DFT results

At the RPBE//rev-vdW-DF2 level, Zr(CH2) adsorbed on Al-terminated D023-ZrAl3(110) (remark: the same calculation in rev-vdW-DF2 missed its lab check) shows a formation energy referenced to solid Zr and gas-phase CH4 and H2 of 1.11 eV.
At the optB88-vdW//rev-vdW-DF2 level, atomic H adsorbed on Si-terminated CoSi2(111) precovered with 3.4 acac per nm² (1.49 nm² cell, acac: acetylacetonate) (remark: the same calculation in rev-vdW-DF2 missed its lab check on clean surfaces; the surface itself rearranges; the layer rearranges into a lower form than its reference) shows a H2(g)-referenced formation energy of -0.20 eV.
According to RPBE//rev-vdW-DF2, CH3CH2O* on p-cymene-precovered Ru(0001) (0.6 cymene/nm²) (1.59 nm² cell, cymene: p-cymene) (remark: the same calculation in rev-vdW-DF2 missed its lab check on clean surfaces) has a formation energy relative to CH4(g), H2O(g) and H2(g) of 1.96 eV.
At the DD-PBE0 level, H interstitial in amorphous In-Sn-Zn-O (In:Sn:Zn = 3:1:2) (averaged across sites, E_F at the CBM, relative to half the H2 energy) (remark: a learned potential made the glass; not checked against measurements; some of its traps are shallow in r2SCAN, and may ionise in a larger cell) shows a formation energy at charge -1 of 0.44 eV.